Computed values

crystal	case	method	remark	result
hydroxylated rutile SnO2(110) with 4.7 terminal OH and 4.7 bridging OH per nm²	reaction O-Sn(NMe2)3* + H2O → O-Sn(NMe2)2(OH)* + HNMe2 (co-reactant's ligand exchange; following O-H* + Sn(NMe2)4 → O-Sn(NMe2)3* + HNMe2; the grafted Sn is bonded to one O and one OH of the surface), lateral cell area of 1.29 nm²	rev-vdW-DF2//r2SCAN+rVV10	not checked against measurements; other bonds change too; sensitive to the slab's thickness	reaction energy (from the separated reactants to the separated products) -0.84 eV
gaseous N,N'-diisopropylacetamidine (HiPr-amd)	C atom (bonded to 2 N and C), molecule in vacuo	r2SCAN+rVV10	-	shortest bond length C-N 1.28 Å; longest bond length C-N 1.37 Å; bond length C-C 1.51 Å